BLYP gives orthorhombic lithium bismuth antimonide (Li9Bi2Sb) in Immm an average volume per atom of 19.3 A^3/atom.